First-principles data

1. CaPdGa2Ge(100) surface in No. 107, 4.1 Å thick film: r2SCAN+SOC (remark: doubtful: it includes the strain energy of another functional's geometry) surface energy 1.02 J m-2
2. AuAg2In in I4/mmm, Mg substituting for Ag, 1 in 18: DFT (PBEsol) (remark: doubtful) ΔE_sub -0.62 eV
3. CsPdTe in No. 12: DFT (PBEsol) N(E) within ~0.4 eV of E_F 0.494 states/eV per atom
4. Ru3RhAl4(100) surface in No. 139, 4.2 Å thick film: r2SCAN+D3(BJ) surface energy 2.93 J m-2
5. CaLa, (110) thin film, t_film ≈ 10 Å, surface ∥ parent {100}_cubic, outermost Ca → Sr: optB88-vdW N(E) within ~0.2 eV of E_F 1.470 states/eV per atom
6. BeHg3TeS3 in R3m: SevenNet-0 (machine-learned potential) ΔH_f -0.26 eV per atom
7. FeNi4, (100) film, about 7 Å thick ({211} on the underlying cubic axes), with Pt for the outermost Ni: DFT-LDA electron work function 5.63 eV
8. CoPt3CuNi3 in C2: DFT (PBEsol) (remark: doubtful: it relaxed to a cell whose proportions differ from the given one's by over 8%) average volume per atom 12.4 A^3/atom
9. Li2MgIn(110) surface in No. 225, 9.4 Å thick film: HSE06 hybrid DFT theoretical bandgap energy 0.00 eV
10. TaMoS4 in No. 51, atomically thin sheet, 2 layers thick: rVV10 cleavage energy 0.49 J m-2
11. PbSnSSe in No. 6: rVV10 (remark: without LO-TO splitting) highest phonon wavenumber at q = 0 (without LO–TO splitting) 240 1/cm
12. Co2NiGa3(10-10) surface in No. 164, 10.5 Å thick film: r2SCAN meta-GGA (remark: doubtful) surface energy 1.77 J m-2